Calculated properties

hexagonal La2O3 (P-3m1), Cr on La's site, charge -1, spin 2, about C1 symmetry, nucleus: O with 1 Cr at 2.05 Å and 3 La at 2.36 to 2.38 Å, 2.05 Å from the atom with the most spin | DD-PBE0 on HSE06 geometries | isotropic ¹⁷O HFCC: 1.28 MHz | A_dip(¹⁷O) (A∥ = A_iso + 2A_dip): 0.94 MHz | ¹⁷O quadrupolar coupling constant CQ: -1.90 MHz | atomic spin population (Voronoi partitioning): 0.033 electrons
a-InZnO (In:Zn = 2:1), In atom (bonded to 5 O; to 4 O without the defect; 2.59 Å from the defect) at an O vacancy holding two H (charge +2; as one H on metal and a hydroxyl; the missing O was bonded to 2 In and 2 Zn; nearest metals Zn at 2.2 Å, In at 2.2 Å, Zn at 2.3 Å, In at 2.6 Å and In at 2.9 Å) | r²SCAN (remark: such values missed their lab check, which had only other elements; a learned potential made the glass; includes a lasting rearrangement of the glass) | indium-115 quadrupolar coupling C_Q: -282 MHz | electric-field-gradient (EFG) asymmetry η: 0.40
amorphous Ta2O5 bearing 4.7 OH groups per square nanometer, C atom (in C3H7AlO; bonded to 3 H and C; 0.7 Å above the adsorbate-free surface's top heavy atom) of the adsorbed product of the step O-H* + O-AlMe(OiPr)* → (O)2Al(OiPr)* + CH4 (earlier: AlMe2(OiPr) monomer binds at O-H and loses Me as CH4), surface coverage 0.79 nm⁻² | r2SCAN ΔSCF on r2SCAN+rVV10 geometries (remark: its lab check passed, but had no case like this; one small patch, and a learned potential made the glass; the surface is metastable, as it has a lower form; the product may have lower forms) | EB(C 1s) (adsorbate-free surface E_vac = 0, calibrated to one experimental line): 289.25 eV
gas-phase dissociation GeMe3(NCO) → GeMe2(NCO) + CH3 | CCSD(T)//ωB97X-D3(BJ) (remark: not checked against measurements) | D_0: 3.49 eV
SiH3Cl* → SiH3* + Cl*, Co/Si-terminated CoSi(100), 1.3 iPr-amd nm⁻² precoverage, 1.56 nm² cell, iPr-amd: N,N'-diisopropylacetamidinate | harmonic transition-state theory on optB88-vdW//rev-vdW-DF2 (remark: the same calculation in rev-vdW-DF2 missed its lab check on clean surfaces' barriers; the barrier may be too high, as the path starts above the reactants' lowest state) | lg(k_rev/s⁻¹) at 300 °C, site-normalised, unit coverages: 5.7 | decadic logarithm of the reactive sticking coefficient at 300 °C in the absence of blocking by the layer: 0.0
a parallel bilayer of CdI2-type ZnBr2 on PtSe2 sliding from AbC AbC to AbC BcA stacking, sites lettered from the bottom, anions in capitals, strained to a common lattice | LDA (remark: not checked against measurements; the LDA lacks long-range dispersion) | interlayer binding energy (in AbC BcA stacking): 9.52 meV/Å²
α-cristobalite SiO2(101) with a single-silanol density of 4.9 nm⁻², band of the rock of CH3 bonded to C (mixed with the Hf-O stretch of O bonded to C and Hf; the 3rd highest in wavenumber of 3 such; one mode per cell) at the reacting site after the step O-HfCl3* + iPrOH → O-HfCl2(OiPr)* + HCl (earlier: HfCl4 binds at O-H and loses Cl as HCl), cell area 1.6 nm² | GGA-PBEsol (remark: not checked against measurements; another conformer than in r2SCAN+rVV10; the product may have lower forms; rough, from few k-points) | in-plane IR intensity per cell (x + y): 23 km/mol
a-In–Ga–Zn–O with cation ratio In:Ga:Zn = 3:1:1, O atom (of those within 4 Å) whose 1s level changes most at an O vacancy (charge +2) | HSE06 ΔSCF on r2SCAN geometries (remark: not checked against measurements; a learned potential made the glass; without the cell's charged background, about 0.2 eV higher per unit of positive charge; some sites aren't minima in HSE06; some sites include a lasting rearrangement of the glass) | avg. ΔBE(O 1s) (34 sites, vs. mean O BE of the defect-free film): 0.53 eV | O 1s core-level shift (CLS) from the mean O 1s BE of the defect-free film, minimum across 34 sites: -0.34 eV | highest O 1s core-level shift among 34 sites, relative to the mean O 1s binding energy of the defect-free film: 1.56 eV | mean O 1s binding energy of the 5 sites bound to 2 In, 1 Ga and 1 Zn minus that of all O atoms in the defect-free film: 0.72 eV | O 1s core-level shift (CLS) averaged over the 4 sites with 3 In as bonded neighbours and referenced to the mean O binding energy in the defect-free film: 0.20 eV
β-Si3N4(0001) with 6.0 NH2 and 6.0 NH per nm², reaction N-H* + HfBr4 → N-HfBr3* + HBr (first ligand exchange), 1.50 nm² cell | transition-state theory on r2SCAN+rVV10 (remark: this method missed its lab check on barriers; a lower path may exist; the products lie above the transition state) | log k (base 10, s⁻¹) referenced to the adsorbed state, T = 100 °C: 2.7 | log k (base 10, s⁻¹) referenced to the adsorbed state, T = 200 °C: 4.7 | log k (base 10, s⁻¹) referenced to the adsorbed state, T = 300 °C: 6.0
one Co adatom at the triangular-microfaceted B step of the Ir(111) surface | r2SCAN+rVV10 | E_step − E_terrace (adatom at the lower step edge): -0.817 eV
hydroxylated wurtzite ZnO(0001) (5.6 bridging OH/nm²), surface Zn atom (bonded to H and 3 O; 1.0 Å below the adsorbate-free surface's top heavy atom) beside reacted SiH4 (split into SiH3 (on O) and H (on Zn)), surface coverage 0.92 nm⁻² | PBEsol ΔSCF on r2SCAN+rVV10 geometries (remark: its lab check passed, but had no case like this; the slab has an unscreened polarization field; the slab's own field lowers the top's lines by roughly 0.2 eV against the substrate's; its calibration, in a metal, may not carry over; other products may be lower) | EB(Zn 2p3/2) (adsorbate-free surface E_vac = 0, calibrated to one experimental line): 1024.03 eV
hexagonal gallium nitride, defect pair of F in an interstitial position and substitutional P on the N site, spin state with total moment 0 μB for defect charge +3 and 1 μB for defect charge +2, metastable form of the defect at charge +3 | HSE (remark: it has rearranged away from the named sites; one charge is never the lowest (negative U)) | mass-weighted displacement ΔQ between charge states +3 and +2: 2.84 amu^½ Å | maximum atomic displacement between charge states +3 and +2: 0.20 angstrom
Pca2₁ Hf0.5Zr0.5O2 with 3.12% Sc on cation sites and 1.56% F on anion sites, fully relaxed, one Zr16Hf15ScO63F SQS, lowest unconstrained polarization switching pathway found for 32 f.u. | HSE06 on r2SCAN+rVV10 geometries (remark: not checked against measurements) | ΔEsw (switching barrier): 65.7 meV per formula unit
aqueous conversion of [Ru(NO3)(OH)3(H2O)2] (octahedral, triplet, ligand bound by 1 O) to [Ru(NO3)(OH)3(H2O)] (trigonal bipyramidal, singlet, ligand bound by 1 O), balanced by liquid water; ligand, in any protonation state: nitrate | ωB97M-V/SMD//B3LYP-D4 with 12 explicit outer waters and a learned potential's vibrations (remark: not checked against measurements; unsure by about 10 kJ/mol) | ΔG⦵ at 25 °C: 8.0 kJ/mol
a-In–Ga–Zn–O with cation ratio In:Ga:Zn = 1:3:6, In atom (bonded to 5 O; 3.82 Å from the defect) at interstitial H (charge -1; as H on metal; nearest metals Zn at 1.7 Å, Zn at 1.8 Å, Zn at 1.9 Å, Zn at 2.4 Å and Ga at 3.1 Å) | HSE06 on r2SCAN geometries (remark: such values missed their lab check, which had only other elements; a learned potential made the glass; usually not the lowest form at this charge; includes a lasting rearrangement of the glass) | indium-115 quadrupolar coupling C_Q: -401 MHz
Ru2Al3 (I4/mmm, tetragonal), substitutional Rh on the Al site, most favorable crystallographically distinct site, rich conditions limited only by the pure elements or spontaneous vacancies, no other intermetallics or compounds included | RPBE on r2SCAN geometries (remark: not checked against measurements) | solution energy of Rh under Ru-rich conditions, relative to bulk Rh: 0.54 eV | solution energy of Rh under Al-rich conditions, relative to bulk Rh: 1.66 eV